DFT results

bare Cu(111), reaction Ru(tmm)(CO)3 → Ru(CO)3* + tmm* (Ru(tmm)(CO)3 = tricarbonyl(trimethylenemethane)ruthenium) at a full inhibitor layer of 1,2,4-triazole (bound by triazole → C2H2N3* + ½ H2; 5.4 per nm²), 1.48 nm² cell by r2SCAN+rVV10 (remark: not checked against measurements; a lower path may exist; from a constrained structure, not a true saddle; the inhibitors move aside, over an unknown barrier) → transition-state energy (relative to the separated reactants) 1.91 eV, activation barrier (from the adsorbed state) 2.36 eV, shift of the transition-state energy by the inhibitor (inhibited less uninhibited surface, each at its best site) 2.44 eV
hydroxylated monoclinic HfO₂(1̄11) surface with 2.3 terminal and 2.3 bridging OH groups per nm², reaction C3H9OSi* + H* → C3H10OSi at a full inhibitor layer of (dimethylamino)trimethylsilane (bound by SiMe3(NMe2) + H* → SiC3H9* + C2H7N; 3.1 per nm²), 1.31 nm² periodic slab model by r2SCAN+rVV10 (remark: this method missed its lab check on layers' densities and losses) → reaction energy (to the adsorbed products) 0.65 eV, reaction energy (to the separated products) 1.95 eV, desorption energy of the gaseous product 1.30 eV
amorphous SiO₂ with 4.1×10¹⁴ OH/cm², reaction [C6H5O3P]H* + Ru(EtCp)2 → [C6H5O3P]Ru(EtCp)* + EtCpH (Ru(EtCp)2 = bis(ethylcyclopentadienyl)ruthenium) at a full inhibitor layer of phenylphosphonic acid (bound by PhPO3H2 + OH* → PC6H6O3* + H2O; 3.4 per nm²), 1.45 nm² periodic slab model by HSE06-D3(BJ)//r2SCAN+rVV10 (remark: not checked against measurements; one patch of a glass that a learned potential made; the slab has a lower form) → reaction energy (from the separated reactants to the adsorbed products) 0.68 eV, reaction energy (from the separated reactants to the separated products) 1.33 eV
Ru (0001), bare, reaction Ru(tmm)(CO)3 → C7H5O3Ru* + H* (by C-H scission; Ru(tmm)(CO)3 = tricarbonyl(trimethylenemethane)ruthenium) at a full inhibitor layer of imidazole (bound by imidazole → C3H3N2* + ½ H2; 4.4 per nm²), less one molecule per cell,, 1.57 nm² periodic slab model by rev-vdW-DF2//r2SCAN+rVV10 (remark: not checked against measurements) → reaction energy (from the separated reactants to the adsorbed products) -0.63 eV
bare TiN(100) surface, reaction MoO2Cl2 → MoO2Cl* + Cl* at a full inhibitor layer of 1-octanethiol (bound by OctSH → C8H17S* + ½ H2; 5.6 per nm²), 1.78 nm² periodic slab model by rev-vdW-DF2//r2SCAN+rVV10 (remark: not checked against measurements; other bonds change too) → reaction energy (from the separated reactants to the adsorbed products) -0.49 eV
Pt (111), bare, reaction Ru(EtCp)(dmpd) → Ru(EtCp)* + dmpd* (Ru(EtCp)(dmpd) = (2,4-dimethylpentadienyl)(ethylcyclopentadienyl)ruthenium), 1.07 nm² periodic slab model by optB88-vdW//r2SCAN+rVV10 (remark: r2SCAN+rVV10 missed its lab check on barriers; a higher saddle may lie on the way; crowded by its periodic images; its electronic state is in doubt; the saddle may be that of another motion) → transition-state energy (relative to the separated reactants) -1.42 eV
H/4H-SiC(0001) (one H on every first-layer Si), reaction Mo(PhEt)2 → Mo(PhEt)* + PhEt (Mo(PhEt)2 = bis(ethylbenzene)molybdenum), at a gas pressure of 10 Pa, in a 0.98 nm² simulation cell by transition-state theory on r2SCAN+rVV10 (remark: this method missed its lab check on sticking probabilities; a lower path may exist; crowded by its periodic images; on the hexagonally stacked one of this polytype's two terraces) → Arrhenius activation energy of the reaction from the adsorbed state (250 °C) 2.18 eV, log10 of the prefactor of the reaction from the adsorbed state in s⁻¹ (250 °C) 13.1, log10 of the rate constant of the reaction from the adsorbed state in s⁻¹ (250 °C) -8.0
bare cubic TaN(100), distorted, reaction Hf(NMe2)4 → C8H23HfN4* + H* (by C-H scission, on the surface's metal atoms; Hf(NMe2)4 = tetrakis(dimethylamido)hafnium) at a full inhibitor layer of aniline (bound by aniline → C6H6N* + ½ H2; 3.9 per nm²), less one molecule per cell,, 1.54 nm² cell by rev-vdW-DF2//r2SCAN+rVV10 (remark: not checked against measurements; its electronic state is in doubt; the ideal slab's distortion is peculiar to this cell) → reaction energy (from the separated reactants to the adsorbed products) -1.62 eV
amorphous MoO₃ with 4.1 OH/nm² (model of the native oxide on Mo), reaction O-H* + MoCl5 → O-MoCl4* + HCl at a full inhibitor layer of (dimethylamino)trimethylsilane (bound by SiMe3(NMe2) + H* → SiC3H9* + C2H7N; 2.7 per nm²), less one molecule per cell,, at a gas pressure of 10 Pa, in a 1.46 nm² simulation cell by transition-state theory on r2SCAN+rVV10 (remark: not checked against measurements; from a constrained structure, not a true saddle; one patch of a glass that a learned potential made; the products lie above the transition state; with estimated vibrations) → log10 of the net rate per site in s⁻¹, ignoring competing reactions (250 °C) 2.5, log10 of the net rate per site in s⁻¹, ignoring competing reactions (400 °C) 2.4, log10 of the net rate per site in s⁻¹, ignoring competing reactions (550 °C) 2.1
W (110), bare, reaction [C6H5N]H* + Zr(NMe2)4 → [C6H5N]Zr(NMe2)3* + HNMe2 (Zr(NMe2)4 = tetrakis(dimethylamido)zirconium) at a full inhibitor layer of aniline (bound by aniline → C6H6N* + ½ H2; 2.7 per nm²), 1.48 nm² periodic slab model by optB88-vdW//r2SCAN+rVV10 (remark: not checked against measurements) → transition-state energy (relative to the separated reactants) -0.13 eV, activation barrier (from the adsorbed state) 1.04 eV, reaction energy (from the separated reactants to the adsorbed products) -1.12 eV, reaction energy (from the separated reactants to the separated products) -0.66 eV
Co (0001), bare, reaction [C4H9O3P]H* + Hf(NMe2)4 → [C4H9O3P]Hf(NMe2)3* + HNMe2 (Hf(NMe2)4 = tetrakis(dimethylamido)hafnium) at a full inhibitor layer of butylphosphonic acid (bound by BuPO3H2 → PC4H10O3* + ½ H2; 5.4 per nm²), at a gas pressure of 10 Pa, in a 1.47 nm² simulation cell by transition-state theory on r2SCAN+rVV10 (remark: not checked against measurements; a structure isn't fully relaxed; from a constrained structure, not a true saddle; the final products' energy is unknown; with estimated vibrations) → log10 of the net rate per site in s⁻¹, ignoring competing reactions (150 °C) -45.7, log10 of the net rate per site in s⁻¹, ignoring competing reactions (250 °C) -38.0, log10 of the net rate per site in s⁻¹, ignoring competing reactions (350 °C) -32.7
Mo (110), bare, MoF6 adsorbed on a full inhibitor layer of acetic acid (bound by AcOH → C2H3O* + O* + ½ H2; 3.9 per nm²), 1.54 nm² periodic slab model by transition-state theory on r2SCAN+rVV10 (remark: not checked against measurements; the adsorbed precursor is ionized, so this holds only at about one per cell; with estimated vibrations) → Arrhenius activation energy of molecular desorption (400 °C) 1.14 eV, log10 of the prefactor of molecular desorption in s⁻¹ (400 °C) 15.3, log10 of the rate constant of molecular desorption in s⁻¹ (250 °C) 4.3, log10 of the rate constant of molecular desorption in s⁻¹ (400 °C) 6.8, log10 of the rate constant of molecular desorption in s⁻¹ (550 °C) 8.4
non-crystalline Al₂O₃ with an areal fluorine density of 7.2 atoms nm⁻², bis(ethylbenzene)molybdenum adsorbed, at a gas pressure of 10 Pa, in a 2.22 nm² simulation cell by transition-state theory on HSE06-D3(BJ)//r2SCAN+rVV10 (remark: not checked against measurements; a structure isn't fully relaxed; one patch of a glass that a learned potential made; the slab has a lower form) → log10 of the equilibrium fractional coverage by the intact molecule, ignoring reactions (250 °C) -1.9
hydroxyl-covered hexagonal La₂O₃(0001) (OH coverage 10.0 nm⁻²), reaction Ru(dmbd)(CO)3 → RuC9H10O3* (in which the surface's O-H bond parts; Ru(dmbd)(CO)3 = tricarbonyl(2,3-dimethylbutadiene)ruthenium), at a gas pressure of 10 Pa, in a 1.20 nm² simulation cell by transition-state theory on ωB97M-V//r2SCAN+rVV10 (remark: r2SCAN+rVV10 missed its lab check on sticking probabilities; the product can fall back, so it assumes a further step that takes 1 s; the slab has a lower form; the surface has many forms, and lower ones may exist) → log10 of the net rate per site in s⁻¹, ignoring competing reactions (150 °C) -4.9, log10 of the net rate per site in s⁻¹, ignoring competing reactions (250 °C) -7.1, log10 of the net rate per site in s⁻¹, ignoring competing reactions (350 °C) -8.7, log10 of the net rate per site in s⁻¹, ignoring competing reactions (450 °C) -9.7
wurtzite-phase ZnO(0001) hydroxylated to a coverage of 5.6 bridge-bonded OH per nm², reaction O-H* + HfCl4 → O-HfCl3* + HCl at a full inhibitor layer of aniline (bound by aniline + OH* → C6H6N* + H2O; 4.9 per nm²), less one molecule per cell,, at a gas pressure of 10 Pa, in a 1.44 nm² simulation cell by transition-state theory on r2SCAN+rVV10 (remark: not checked against measurements; from a constrained structure, not a true saddle; the polar slab has an unscreened field; the reference layer relaxed to a lower form; the true top may be higher; with estimated vibrations) → log10 of the prefactor of the reaction from the adsorbed state in s⁻¹ (250 °C) 11.6, log10 of the rate constant of the reaction from the adsorbed state in s⁻¹ (250 °C) -0.4
Cl/NH-terminated β-Si₃N₄(0001) (6.0 Cl nm⁻², 6.0 NH nm⁻²), reaction Ru(dmbd)(CO)3 → Ru(dmbd)(CO)2* + CO (Ru(dmbd)(CO)3 = tricarbonyl(2,3-dimethylbutadiene)ruthenium), at a gas pressure of 10 Pa, in a 1.50 nm² simulation cell by transition-state theory on optB88-vdW//r2SCAN+rVV10 (remark: r2SCAN+rVV10 missed its lab check on sticking probabilities) → Arrhenius activation energy of the reaction from the adsorbed state (250 °C) 1.54 eV, log10 of the rate constant of the reaction from the adsorbed state in s⁻¹ (250 °C) -1.2, log10 of the reverse rate constant in s⁻¹ (250 °C) 11.0, log10 of the reaction probability per collision (250 °C) -14.2